Q: What does ωB97M-V//ωB97X-D3(BJ) give for the gas-phase bond fission of CF$_2$I yielding CFI + F (remark: not checked against measurements)?
A: The bond dissociation energy at 0 K is 4.15 eV.

Q: What does ωB97M-V//ωB97X-D3(BJ) give for the gas-phase dissociation Ga(C5Me5)Me → Ga(C5Me5) + CH3 (remark: not checked against measurements)?
A: The bond dissociation energy at 0 K is 0.35 eV.

Q: What does CCSD(T)//ωB97X-D3(BJ) give for the gas-phase dissociation B(OMe)2 → B(OMe) + OCH3 (remark: not checked against measurements)?
A: The bond dissociation energy at 0 K is 3.56 eV.

Task: estimate the CCSD(T)//ωB97X-D3(BJ) result for the gas-phase dissociation Pt(O2CH) → Pt + O2CH (remark: not checked against measurements; a ground state's spin is unsure).
Answer: bond dissociation energy at 0 K 3.18 eV